r²SCAN+rVV10 on rev-vdW-DF2 geometries run on diamond(111) with each outermost C atom bearing one H, ordered monolayer of the alkyne C20H38 (C-H* + R-C≡CH → C-CH=CHR*, R = octadecyl), 4.56 molecules/nm², 1 per cell (remark: not checked against measurements) finished: energy of reaction per attached molecule starting from the unfunctionalised substrate and the gas (negative if downhill) = -2.77 eV
rev-vdW-DF2 run on bare rutile SnO2(110), ordered monolayer of the sulfonic acid C8H18O3S (R-SO3H → RSO3* + H*, R = octyl, H* on a surface anion), 3.11 molecules per nm², 2 per cell (remark: not checked against measurements; sensitive to the slab's thickness) finished: energy of reaction per attached molecule starting from the unfunctionalised substrate and the gas (negative if downhill) = -3.14 eV, ΔE_rxn per unit area (vs uncoated surface + gas, negative if exothermic) = -9.7 eV/nm²